{"formula": "pristine Si(001)(2×1)", "case": "band of the symmetric Ge-H stretch of GeH3 bonded to Ge (one mode per cell) at the reacting site after the step GeH4(g) → GeH3* + H* (at neighbouring atoms of two dimers in one row (bare Ge and bare Ge)), 2.4 nm² cell", "xc": "DFT (PBEsol)", "remark": "the product may have lower forms", "average interatomic distance in the bonds that stretch [Å]": 1.535}
{"formula": "W substituting for Co at the Σ11 (113)[1-10] symmetric tilt grain boundary in fluorite CoSi2", "case": "1.07 solute atoms per nm²", "xc": "LAK + Landauer transport", "remark": "the same calculation in r2SCAN missed its lab check on pure metals' clean boundaries; may not be converged", "impurity-induced excess boundary resistance (resistance × area) [fΩ m²]": -0.23, "AR [fΩ m²]": 1.83, "mean electron reflectivity [%]": 59.2, "G/A (Landauer) [×10¹⁵ S/m²]": 0.3239}
{"formula": "Cu on Ru's site in amorphous Ru70Ta30", "case": "mean over sites", "xc": "PBEsol on r2SCAN geometries", "remark": "not checked against measurements; a learned potential made the glass", "energy of substitution with Cu and Ru chemical potentials taken from the bulk elements [eV]": 0.31}
{"formula": "gas-phase dissociation Zr(OMe)4(CO)⁻ → Zr(OMe)4⁻ + CO", "xc": "ωB97M-V//ωB97X-D3(BJ)", "remark": "not checked against measurements", "ΔE_diss(0 K) [eV]": 0.96}
{"formula": "wurtzite-type GaN with magnesium substituted on 16.7% and silicon on 16.7% of the cation sites", "case": "(0001) film at +2% biaxial strain, one quasi-random Ga32Mg8Si8N48 cell", "xc": "DFT-LDA", "remark": "the same calculation in r2SCAN+rVV10 missed its lab check", "ε∞ perpendicular to c": 5.46, "ion-clamped dielectric constant parallel to c": 5.53}
{"formula": "silicon monovacancy on the mixed calcium–silicon termination of CrB-type CaSi(001)", "case": "ideal cut", "xc": "DFT (PBEsol)", "remark": "not checked against measurements; this ideal face wouldn't be stable in equilibrium", "ΔEf^eff vs. stoichiometric bulk at 300 °C [eV]": 0.03}
{"formula": "a shorted capacitor of polar (Pca21) ZrO2 (001) between Hf-ended HfN(111) electrodes", "case": "8 cation planes thick, rock-salt HfN strained to fit the film, abrupt single-domain model, polarization counted from cubic fluorite, planes counted from the interface that the polarization points away from", "xc": "r2SCAN+rVV10", "remark": "not checked against measurements", "average Bader charge of the cations in cation plane 7 [e]": 2.64, "average Bader charge of the cations in cation plane 8 [e]": 1.95}
{"formula": "a-Al2O3/a-InGa3Zn2O8 interface with a nearby oxygen vacancy", "case": "0.8 Å into the amorphous InGa3Zn2O8 from interface 2, total charge +1, reaction: H in the O vacancy → the vacancy + H on a nearby anion", "xc": "HISS", "remark": "one path at one site in one model; not checked against measurements", "ETS − EIS [eV]": 2.19, "reverse activation energy [eV]": 1.06, "energy change of the reaction (products minus reactants) [eV]": 1.13}
{"formula": "electron-impact ion-pair formation from gas-phase CFCl2Br giving CCl2Br⁺ and F⁻", "xc": "CCSD(T)//ωB97X-D3(BJ)", "remark": "not checked against measurements", "Eth (thermochemical, 0 K) [eV]": 9.10}
{"formula": "amorphous InGaZnO4 bearing 6.9 OH groups per square nanometer", "case": "surface O atom (bonded to H, Zn and Ga; 0.5 Å below the adsorbate-free surface's top heavy atom) beside reacted hexafluoroacetylacetone (enol) (split into C5HF6O2 (on Ga) and H (on O)), coverage 0.86 per nm²", "xc": "r2SCAN+rVV10", "remark": "one small patch, and a learned potential made the glass; the surface is metastable, as it has a lower form; other products may be lower", "bond distance R(O–H) [Å]": 0.96, "bond distance R(O–Zn) [Å]": 1.91, "bond distance R(O–Ga) [Å]": 1.96}
{"formula": "magnesium-doped wurtzite ZnO (8.33% of cation sites)", "case": "stress-free, one quasi-random Zn44Mg4O48 cell", "xc": "DFT (PBEsol)", "remark": "the same calculation in r2SCAN+rVV10 missed its lab check", "ε∞ perpendicular to c": 4.87, "ion-clamped dielectric constant parallel to c": 4.95}
{"formula": "N-substituted 3C-SiC (F-43m) at a doping level of 1.5×10²¹ atoms/cm³ (3.12% of Si lattice positions)", "case": "periodic array of neutral dopants, at the undoped r2SCAN lattice, site symmetry 3m, no spin-orbit coupling", "xc": "LAK on r2SCAN geometries", "remark": "not checked against measurements", "shift of the conduction band minimum on doping, referenced to the host atomic cores [eV]": 0.111, "CBM spectral weight [%]": 86, "percentage contribution of nitrogen to the conduction band minimum (CBM) [%]": 2.4, "minority-minus-majority spin splitting of the conduction band minimum (CBM) [eV]": -0.042}
{"formula": "amorphous Hf2Si2O5N2", "case": "reaction Hf-N + NH3 → Hf-NH2 + H-N of one molecule with one Hf-N bond, at one 2 Å bond picked as typical, with the attacked Hf bonded to 5 O and 1 N, and the leaving N to 2 Si and 1 Hf at angles of 100° and 139° to the bond", "xc": "rev-vdW-DF2 on r2SCAN+rVV10 geometries", "remark": "barely checked against measurements; a learned potential made the glass; other bonds change too; probably about 0.2 eV too low, to judge by coupled cluster on molecules; the search is unsure in glasses with a metal; the attacked bond doesn't fully break; a higher saddle may lie on the way", "transition state energy ETS (referenced to the free gas and pristine glass) [eV]": 1.87}
{"formula": "gas-phase dissociative electron attachment e⁻ + InCl2(dmp) → InCl2⁻ + dmp", "case": "dmp: 3-dimethylaminopropyl", "xc": "B2GP-PLYP-D3(BJ)//ωB97X-D3(BJ)", "remark": "not checked against measurements", "Eth (thermochemical, 0 K) [eV]": 0.27}
{"formula": "Ge in place of one Si atom in the top plane of the Si-terminated hexagonal MoSi2(10-11) surface", "xc": "r2SCAN+rVV10 on rescaled rev-vdW-DF2 geometries", "remark": "the same calculation in rev-vdW-DF2 missed its lab check on pure metals", "substitution energy of Ge for Si relative to bulk Ge and bulk Si [eV]": -0.19, "segregation energy relative to the equivalent site 4.5 Å below the surface (negative if this site is favored) [eV]": -0.84}
{"formula": "SiCl4 adsorbed on the Mo (110) facet", "xc": "r2SCAN+rVV10//rev-vdW-DF2", "remark": "the same calculation in rev-vdW-DF2 missed its lab check", "ΔE_ads (negative for stable adsorption) [eV]": -0.76, "ΔE_form with HCl, SiH4 and H2 gases as the energy reference [eV]": -4.09}